DFT results

Q: What does r²SCAN molecular dynamics give for one impact of a neutral 6.8 eV Xe atom on clean (111) surface of platinum (30° off normal, 0 K slab, initial line of flight 1.38 and 1.86 Å from two outermost-layer Pt atoms) (remark: not checked against measurements; one trajectory, not a mean)?
A: The E_kin(reflected Xe) is 3.36 eV, the fraction of incident energy retained by the reflected Xe is 49.3 %, the angle of emergence of the backscattered Xe from the normal is 53 degrees and the angular deflection of the scattered xenon from its initial direction is 97 degrees.